Computed values

Within r2SCAN, DyNiIn2 [Cmcm] is found to have an electron-phonon resistivity at 300 K of 24.0 μΩ cm.

Within r2SCAN, CoTa₄P [No. 124] is found to have an electron-phonon resistivity at 300 K of 110.0 μΩ cm.

Within r2SCAN, YSn2 [Cmcm] is found to have an electron-phonon resistivity at 300 K of 21.0 μΩ cm.

Ti6CN2 [P42/mnm] was studied in r2SCAN, where its electron-phonon resistivity at 300 K equals 29.0 μΩ cm.

Within r2SCAN, GaY₅Se₄ [No. 87] is found to have an electron-phonon resistivity at 300 K of 28.0 μΩ cm.

Within r2SCAN, ZnIrRhHf [No. 216] is found to have an electron-phonon resistivity at 300 K of 10.0 μΩ cm.

Within r2SCAN, CuZrSiP [No. 129] is found to have an electron-phonon resistivity at 300 K of 16.0 μΩ cm.

Within PBEsol, GaCoGe [No. 129] is found to have an electron-phonon resistivity at 300 K of 23.0 μΩ cm.